Simulation summary

formula & space group & system & theory & out-of-plane strain ε$_{⊥}$ for the (0001) orientation [%] \\
\hline
MgCd$_{3}$S$_{3}$Se & P3m1, trigonal & biaxial ε$_{∥}$ = -1.2%, (0001) plane & r²SCAN & 1.099 \\